DFT results

When the reactant-side complex of gas-phase oxygen transfer RuH2(PF3)3 + N2O → RuH2(O)(PF3)3 + N2 (in the singlet electronic state) is calculated with ωB97X-D3(BJ), the r(N–O) of the scissile bond is 1.18 Å, the MBO of the N–O bond that breaks in the reaction is 1.87, the Ru-O bond distance (bond that forms during the reaction) is 4.43 Å and the bond order (Mayer) of the Ru–O bond formed on going from reactants to products is 0.00.